Calculated properties

DD-r²SCAN predicts that the (P$_\text{Si}$ + V$_\text{Si}$) complex in 4H-silicon carbide (ground-state structure at each charge state q) (remark: not checked against measurements) has a lowest principal elastic dipole moment at charge -2 and E$_{F}$ = E$_{v}$ (positive sign: defect expands the lattice) of -2.9 eV, a P$_{2}$ (principal elastic dipole components ordered P$_{1}$ ≤ P$_{2}$ ≤ P$_{3}$, positive = expansive), q = -2, E$_{F}$ = E$_{VBM}$ of 1.0 eV and a maximum eigenvalue of the elastic dipole tensor P$_{ij}$ for q = -2 and E$_{F}$ = E$_{VBM}$ (positive = expansive) of 9.0 eV.